Simulation summary

1. 3C-SiC, tungsten on the silicon site (W_Si), 3C polytype, charge +1, spin 1/2, about D2d symmetry, nucleus: Si with 4 C at 1.88 to 1.89 Å, 4.36 Å from the atom with the most spin, mean of 4 alike: DFT-HSE06 (remark: the isotropic part lacks core polarization) isotropic HFCC of ²⁹Si -1.36 MHz, b(²⁹Si) (A∥ = a + 2b) -0.20 MHz